First-principles data

According to rev-vdW-DF2 with HSE06 band edges, the W_i defect in cubic cadmium sulfide in F-43m, #216 (with the pure elements as reservoirs) (remark: a lower state may be missing; not checked against measurements) has a ΔH_f (E_F = E_VBM + E_g/2) of 4.10 eV and an energetically most favorable charge state, Fermi level halfway between VBM and CBM of 2 e.